compound; symmetry; theory; remark; formation energy [eV per atom]
tetragonal Sr₂TeSe₂; I4/mmm, No. 139; DFT (PBEsol); -; -1.52
BaRuGa6; P4/mmm; optB88-vdW; doubtful: it includes the strain energy of another functional's geometry; -0.33
hexagonal YPt₂Zn₃; P6/mmm, No. 191; DFT (PBEsol); -; -0.73
rhombohedral Sn₃ZnSe₄; R-3m, No. 166; HSE06 hybrid DFT; -; -0.40
Sr2ZrTaO6; Fm-3m; DFT (PBEsol); -; -3.14
tetragonal ordered Hf₀.₅Ti₁.₅N; P4mm, No. 99; optB86b-vdW; doubtful: it includes the strain energy of another functional's geometry; -1.35
Zr3Mo5; Im-3m; r2SCAN meta-GGA; -; 0.08
trigonal KTlHg₂Sb₂; P-3m1, No. 164; vdW-DF2; -; -0.11
cubic CaZrPb₂O₆; F-43m, No. 216; DFT-LDA; doubtful: it includes the strain energy of another functional's geometry; -2.25
monoclinic Cr₃Te₂Se₂; C2/m, No. 12; r2SCAN+rVV10; -; -0.58
In4GaSb5; I-4; AM05; doubtful: it includes the strain energy of another functional's geometry; -0.10
Ag2Te3; Immm; DFT-LDA; -; 0.14